Crystal, Case, Theory, Remark, Result
a-InGaZnO₄ at a low density of 4.75 g/cm³, "In atom (with a share of the trapped electrons; neighbours O at 2.15, 2.17, 2.19 and 2.58 Å; nearest metal Ga at 2.65 Å; 1.97 Å from the defect) at an O vacancy holding one H (charge -1; as H on metal; the missing O was bonded to 2 In and 1 Ga; nearest metals Ga at 1.9 Å, In at 2.0 Å, In at 2.2 Å, Zn at 3.3 Å and Zn at 3.4 Å)", LAK ΔSCF on r2SCAN geometries, "not checked against measurements; a learned potential made the glass; the structure isn't a minimum in HSE06; metals trap two of the electrons, and in HSE06 such forms are almost never as stable as charge +1; without the cell's charged background, about 0.2 eV higher per unit of positive charge", core-level In 3d binding-energy shift (relative to its element's mean in the defect-free film) 0.11 eV
amorphous In-Ga-Zn oxide (In:Ga:Zn = 3:2:1), "In atom (neighbours O at 2.14, 2.15, 2.22 and 2.27 Å; H at 1.77 Å; nearest metal Ga at 2.98 Å; 1.77 Å from the defect) at an O vacancy holding one H (charge +1; as H on metal; the missing O was bonded to 2 In and 1 Zn; nearest metals In at 1.9 Å, Zn at 2.3 Å, In at 2.6 Å, Ga at 2.9 Å and Ga at 3.3 Å)", HSE06 ΔSCF on r2SCAN geometries, "not checked against measurements; a learned potential made the glass; includes a lasting rearrangement of the glass; without the cell's charged background, about 0.2 eV higher per unit of positive charge", core-level In 3d binding-energy shift (relative to its element's mean in the defect-free film) 0.85 eV
amorphous oxide with a metal composition of In:Ga:Zn = 2:1:2, nearest metal to an H on metal at interstitial H (charge -1), r2SCAN ΔSCF, "not checked against measurements; a learned potential made the glass; without the cell's charged background, about 0.2 eV higher per unit of positive charge; some sites aren't minima in HSE06; some sites include a lasting rearrangement of the glass; most sites probably have a lower form", "core-level In 3d binding-energy shift (relative to its element's mean in the defect-free film, mean over 4 sites where that is In) -0.12 eV; core-level In 3d binding-energy shift (relative to its element's mean in the defect-free film, lowest of 4 sites where that is In) -0.43 eV; core-level In 3d binding-energy shift (relative to its element's mean in the defect-free film, highest of 4 sites where that is In) 0.17 eV"
amorphous In-Ga-Zn oxide (In:Ga:Zn = 2:3:1), "In atom (with a share of the trapped electrons; neighbours O at 2.12, 2.15, 2.23 and 2.42 Å; nearest metal In at 2.95 Å; 1.82 Å from the defect) at an O vacancy holding one H (charge -1; as H on metal; the missing O was bonded to 2 In, 1 Ga and 1 Zn; nearest metals In at 1.5 Å, In at 1.8 Å, In at 2.6 Å, In at 2.8 Å and Ga at 3.4 Å)", r2SCAN ΔSCF, "not checked against measurements; a learned potential made the glass; metals trap two of the electrons, and in HSE06 such forms are almost never as stable as charge +1; without the cell's charged background, about 0.2 eV higher per unit of positive charge", core-level In 3d binding-energy shift (relative to its element's mean in the defect-free film) 0.21 eV
amorphous oxide with a metal composition of In:Ga:Zn = 10:1:1, "In atom (neighbours O at 2.13, 2.13, 2.18, 2.22, 2.23 and 2.29 Å; nearest metal Ga at 3.10 Å), pristine, quenched model 2", LAK ΔSCF on r2SCAN geometries, not checked against measurements; a learned potential made the glass, core-level In 3d binding-energy shift (relative to its element's mean in the defect-free film) 0.17 eV
amorphous In-Ga oxide (In:Ga = 1:2), "In atom (with a share of the trapped electrons; neighbours O at 2.13, 2.15 and 2.36 Å; nearest metal Ga at 2.79 Å; 1.96 Å from the defect) at an O vacancy holding one H (charge -1; as H on metal; the missing O was bonded to 2 In and 1 Ga; nearest metals Ga at 1.5 Å, In at 2.0 Å, In at 2.4 Å, Ga at 3.0 Å and Ga at 3.4 Å)", LAK ΔSCF on r2SCAN geometries, "not checked against measurements; a learned potential made the glass; metals trap two of the electrons, and in HSE06 such forms are almost never as stable as charge +1; without the cell's charged background, about 0.2 eV higher per unit of positive charge", core-level In 3d binding-energy shift (relative to its element's mean in the defect-free film) -0.72 eV
amorphous oxide with a metal composition of In:Ga:Zn = 2:1:1, "In atom (neighbours O at 2.10, 2.11, 2.20 and 2.22 Å; H at 1.80 Å; nearest metal In at 3.28 Å; 1.8 Å from the defect) at an O vacancy holding one H (charge +1; as H on metal; the missing O was bonded to 3 In and 1 Zn; nearest metals In at 1.9 Å, In at 2.5 Å, Zn at 2.6 Å, In at 2.7 Å and In at 3.3 Å)", LAK ΔSCF on r2SCAN geometries, "not checked against measurements; a learned potential made the glass; includes a lasting rearrangement of the glass; without the cell's charged background, about 0.2 eV higher per unit of positive charge", core-level In 3d binding-energy shift (relative to its element's mean in the defect-free film) -0.12 eV
amorphous In-Ga-Zn oxide (In:Ga:Zn = 5:1:6), "In atom (neighbours O at 2.06, 2.06, 2.14, 2.15 and 2.18 Å; nearest metal Zn at 3.18 Å; 2.43 Å from the defect) at interstitial H (charge +1; as a hydroxyl; nearest metals Zn at 2.3 Å, In at 2.4 Å, In at 2.5 Å, Zn at 2.6 Å and In at 3.0 Å)", HSE06 ΔSCF on r2SCAN geometries, "not checked against measurements; a learned potential made the glass; without the cell's charged background, about 0.2 eV higher per unit of positive charge", core-level In 3d binding-energy shift (relative to its element's mean in the defect-free film) 0.15 eV
amorphous oxide with a metal composition of In:Ga:Zn = 3:1:1, "In atom (neighbours O at 2.08, 2.20, 2.22, 2.25 and 2.46 Å; H at 1.79 Å; nearest metal Zn at 2.87 Å; 1.79 Å from the defect) at interstitial H (charge -1; as H on metal; nearest metals In at 1.8 Å, Zn at 1.9 Å, Ga at 2.7 Å, In at 2.9 Å and In at 3.3 Å)", HSE06 ΔSCF on r2SCAN geometries, "not checked against measurements; a learned potential made the glass; usually not the lowest form at this charge; without the cell's charged background, about 0.2 eV higher per unit of positive charge", core-level In 3d binding-energy shift (relative to its element's mean in the defect-free film) -0.37 eV
amorphous In-Ga-Zn oxide (In:Ga:Zn = 1:1:4), "In atom (with a share of the trapped electrons; neighbours O at 2.07, 2.15 and 2.42 Å; nearest metal Zn at 2.80 Å; 2.72 Å from the defect) at interstitial H (charge -1; as a hydroxyl; nearest metals Zn at 2.5 Å, Zn at 2.6 Å, In at 2.7 Å, In at 2.8 Å and Zn at 2.9 Å)", LAK ΔSCF on r2SCAN geometries, "not checked against measurements; a learned potential made the glass; it may ionize in a larger cell; metals trap two of the electrons, and in HSE06 such forms are almost never as stable as charge +1; without the cell's charged background, about 0.2 eV higher per unit of positive charge", core-level In 3d binding-energy shift (relative to its element's mean in the defect-free film) -0.52 eV
amorphous oxide with a metal composition of In:Ga:Zn = 4:1:1, "In atom (with a share of the trapped electrons; neighbours O at 2.15, 2.16, 2.30, 2.37 and 2.48 Å; nearest metal In at 2.82 Å; 2.36 Å from the defect) at interstitial H (charge -1; as a hydroxyl; nearest metals In at 2.4 Å, Zn at 2.5 Å, In at 2.5 Å, In at 2.8 Å and In at 2.9 Å)", r2SCAN ΔSCF, "not checked against measurements; a learned potential made the glass; metals trap two of the electrons, and in HSE06 such forms are almost never as stable as charge +1; includes a lasting rearrangement of the glass; without the cell's charged background, about 0.2 eV higher per unit of positive charge", core-level In 3d binding-energy shift (relative to its element's mean in the defect-free film) -0.23 eV
amorphous In-Ga-Zn oxide (In:Ga:Zn = 1:3:6), "In atom (neighbours O at 2.01, 2.12, 2.17, 2.40 and 2.51 Å; nearest metal Zn at 3.13 Å; 2.28 Å from the defect) at an O vacancy (charge +2; the missing O was bonded to 1 In and 2 Zn; nearest metals In at 2.3 Å, Zn at 2.6 Å, Zn at 2.9 Å, Zn at 2.9 Å and Zn at 3.1 Å)", HSE06 ΔSCF on r2SCAN geometries, "not checked against measurements; a learned potential made the glass; without the cell's charged background, about 0.2 eV higher per unit of positive charge", core-level In 3d binding-energy shift (relative to its element's mean in the defect-free film) 0.79 eV
amorphous In2O3, "In atom (neighbours O at 2.08, 2.14, 2.18, 2.22, 2.31 and 2.37 Å; nearest metal In at 3.32 Å), defect-free, quenched sample 1", r2SCAN ΔSCF, not checked against measurements; a learned potential made the glass, core-level In 3d binding-energy shift (relative to its element's mean in the defect-free film) -0.02 eV
amorphous In-Ga-Zn oxide (In:Ga:Zn = 3:1:2), "In atom (with a share of the trapped electrons; neighbours O at 2.12, 2.16, 2.25, 2.25 and 2.26 Å; nearest metal In at 2.82 Å; 2.38 Å from the defect) at an O vacancy holding one H (charge -1; as H on metal; the missing O was bonded to 3 In and 1 Zn; nearest metals Zn at 1.7 Å, In at 2.1 Å, In at 2.4 Å, In at 2.5 Å and In at 3.5 Å)", LAK ΔSCF on r2SCAN geometries, "not checked against measurements; a learned potential made the glass; it may ionize in a larger cell; metals trap two of the electrons, and in HSE06 such forms are almost never as stable as charge +1; without the cell's charged background, about 0.2 eV higher per unit of positive charge", core-level In 3d binding-energy shift (relative to its element's mean in the defect-free film) -0.75 eV
amorphous oxide with a metal composition of In:Ga:Zn = 1:2:1, "In atom (neighbours O at 2.06, 2.07, 2.17 and 2.29 Å; H at 1.77 Å; nearest metal Ga at 3.07 Å; 1.77 Å from the defect) at an O vacancy holding two H (charge 0; as two H on metals; the missing O was bonded to 3 In; nearest metals In at 2.1 Å, In at 2.1 Å, In at 2.1 Å, Ga at 3.2 Å and Zn at 3.7 Å)", HSE06 ΔSCF on r2SCAN geometries, not checked against measurements; a learned potential made the glass, core-level In 3d binding-energy shift (relative to its element's mean in the defect-free film) 0.14 eV
amorphous ternary oxide containing indium and zinc in a mole ratio of 1 to 3, "In atom (neighbours O at 2.12, 2.16, 2.22, 2.23, 2.32 and 2.40 Å; nearest metal Zn at 3.01 Å), pristine, quenched model 1", HSE06 ΔSCF on r2SCAN geometries, not checked against measurements; a learned potential made the glass, core-level In 3d binding-energy shift (relative to its element's mean in the defect-free film) 0.24 eV